Calculated properties

In4BSb5 (space group R3m) / HSE06 hybrid DFT / cell volume per atom 31.7 Å³ per atom
HfZrTiMnAl3 (space group P3m1) / DFT-LDA (remark: doubtful: it includes the strain energy of another functional's geometry) / ΔHf -0.23 eV/atom
K3Na6As2P (space group Immm), +3% biaxial strain in the (010) plane / DFT (PBEsol) / frequency of the lowest Γ-point optical mode (negative values denote imaginary frequencies) 29.79 1/cm
Sn3MgSSe3 (space group R3m) / PET-OMat-S (machine-learned potential) / bulk modulus B 36 GPa
BaTaNbF6 (space group P312) / HISS+SOC (remark: doubtful) / harmonic mean of the directional hole effective masses 0.147 m_0
ScAgSnS3 (space group Cmc2_1) / SevenNet-0+D3(BJ) (machine-learned potential) (remark: doubtful) / cell volume per atom 21.3 Å³ per atom
B3N2P (space group I-4m2) / DFT-LDA / frequency of the lowest Γ-point optical mode (negative values denote imaginary frequencies) 361.1 1/cm
Sr2Ca2Cd2As2SbP (space group Cm) / r2SCAN meta-GGA / cell volume per atom 27.7 Å³ per atom
NaLi2AcP2 (space group P-3m1) / r2SCAN+D3(BJ) / CBM effective mass 0.48 m_0
SrAuSb (space group P-6m2), -0.8% uniaxial strain along [11-20] / PBEsol+D3(BJ) / density of states within about 0.2 eV of the Fermi energy 0.206 states/eV per atom
Sc2InGaN4 (space group P2/m), +0.8% biaxial strain in the (001) plane / DD-r2SCANH / computed electronic band gap 2.71 eV
K2ZrH6 (space group P-62m) / PET-OMat-S+D3(BJ) (machine-learned potential) / frequency of the lowest Γ-point optical mode (negative values denote imaginary frequencies) 103.4 1/cm
Rb2Al2SiGe (space group Amm2) / r2SCAN meta-GGA / frequency of the highest optical mode at Γ in the computed cell 431.6 1/cm
Ti4CuHg3 (space group I4/mmm) / MACE-MPA-0 (machine-learned potential) / cell volume per atom 17.7 Å³ per atom
ErZnAsO (space group R-3m) / SevenNet-0 (machine-learned potential) / elastic stiffness c44 30.95 GPa / Poisson's ratio (Voigt–Reuss–Hill average) 0.324 / longitudinal wave velocity of the polycrystalline aggregate 4.028 km s⁻¹ / S-wave velocity of the polycrystalline material 2.056 km s⁻¹ / Debye temperature ΘD from the average sound velocity 264.5 K
Y2SbO2 (space group I4/mmm), on the lattice of Y2BiO2 / SCAN+rVV10 / density of states within about 0.2 eV of the Fermi energy 0.125 states/eV per atom